DFT results

| crystal | space group | system | functional | remark | result |
|---|---|---|---|---|---|
| Ti6ZnTe2 | P-62m, no. 189 | - | PET-MAD-S 1.6 (machine-learned potential) | - | bulk elastic modulus 118 GPa |
| HfNbRh6 | P-6m2 | Ru substituting for Rh (site 2 of 2), 1 in 18 | DFT (LDA) | doubtful: it includes the strain energy of another functional's geometry | substitution energy 0.72 eV |
| ordered Hf0.75Zr0.25S1.25Te0.75 | P3m1, no. 156 | Sb(Te) (site 3 of 3), sublattice concentration 1/12 | DFT-r2SCAN | - | density of states within about 0.4 eV of the Fermi energy 0.190 states/eV per atom |
| zinc blende CdS | F-43m, no. 216 | Ca(Cd), sublattice concentration 1/16 | r2SCAN+rVV10 | - | substitution energy -2.56 eV |
| CrAlF6 | R-3, no. 148 | Pb(Al), sublattice concentration 1/4 | DFT-r2SCAN | - | a-axis lattice constant 4.920 angstrom; c 13.44 angstrom; average distance from the impurity site to the 6 nearest atoms 2.215 angstrom; atomic volume change ΔΩ/Ω0 4.741 % |
| TaFePt14 | P4/mmm, no. 123 | neutral V(Pt) (site 1 of 5), 32-atom cell, chemical potentials of the pure elements | DFT-PBEsol | - | formation energy 1.00 eV |
| In3Ga2AlN6 | R3, no. 146 | O(N) (site 1 of 4), 8.33% O doping | DFT-HSE06 | - | calculated maximum gap around the Fermi energy 1.042 eV; calculated E_LUMO − E_HOMO 0.000 eV |
| ordered W0.5Mo0.5Si2C3 | P3m1, no. 156 | neutral V(C) (site 2 of 6), 48-atom simulation cell | TM | - | density of states within about 0.4 eV of the Fermi energy 0.329 states/eV per atom |
| MnCoGa2 | P4/mmm, no. 123 | neutral V(Mn), 32-atom cell, chemical potentials of the pure elements | SevenNet-l3i5 (machine-learned potential) | - | formation energy 0.33 eV |
| Ta8CrCo15 | R-3m, no. 166 | - | DFT-HSE06 | doubtful | maximum spin magnetic moment on a single atom 2.144 Bohr magnetons |
| Nb5S2 | I4/mmm | - | DFT-PBEsol | - | atomic volume 16.5 Å³ per atom |
| ordered In0.5Ga0.5Se0.5Te0.5 | P63mc, no. 186 | ultrathin sheet, 1L | MS1 | doubtful | ionization energy 5.92 eV |
| ZrPtPd2 | P4/mmm | - | HISS | - | atomic volume 15.9 Å³ per atom |
| GdTiO3 | Pnma, no. 62 | - | r2SCAN+SOC | - | density of states within about 0.4 eV of the Fermi energy 0.446 states/eV per atom; maximum spin magnetic moment on a single atom 6.759 Bohr magnetons; maximum absolute m_orb over all atomic sites 0.014 Bohr magnetons |
| Au2Ag3 | I4/mmm, no. 139 | Ni(Ag) (next to 4 Ag and 8 Au), sublattice concentration 1/15 | DFT-HSE06 | - | density of states within about 0.4 eV of the Fermi energy 0.242 states/eV per atom |
| La2Ni2Au | Cmmm, no. 65 | Ba(La), 25% Ba doping | optB86b-vdW | - | density of states within about 0.4 eV of the Fermi energy 0.774 states/eV per atom |
| Ti4TaMn | C2/m | (010) surface, 6.6 Å film | DFT-PBEsol | - | vacuum work function 4.53 eV |
| MgZnGeO4 | Imma, no. 74 | - | vdW-DF-C09 | - | enthalpy of mixing ΔH_mix from the Fd-3m end members Mg2GeO4 and Zn2GeO4 -5.417 meV/atom |
| HfZr2NbN4 | R3m, no. 160 | (11-20) surface plane, 6.4 Å thick film | HSE03 | - | density of states within about 0.2 eV of the Fermi energy 0.414 states/eV per atom |
| BeSe | P4/nmm, no. 129 | neutral H(i), Se-rich environment, 64 atoms per supercell | r2SCAN+rVV10 | doubtful: it includes the strain energy of another functional's geometry | formation energy 2.36 eV |
| SrBPO5 | P3121 | neutral O vacancy (next to 1 B and 1 P), 24-atom cell, from the pure elements | DFT-HSE06 | - | formation energy 5.07 eV |
| MgY2Zn4 | C2/m, no. 12 | - | DFT-HSE06 | - | elastic-constant Debye temperature TD 322.4 K |
| ordered Mg1.5Cd0.5SnO3 | Pm, no. 6 | Li(Sn) (4-fold site), sublattice concentration 1/4 | DFT-HSE06 | - | calculated maximum gap around the Fermi energy 1.066 eV; calculated E_LUMO − E_HOMO 0.000 eV |
| NbMo4 | I4/m, no. 87 | (100) surface plane, 3.5 Å thick film | SCAN+rVV10 | doubtful: it includes the strain energy of another functional's geometry | γ_surf 3.28 J m⁻² |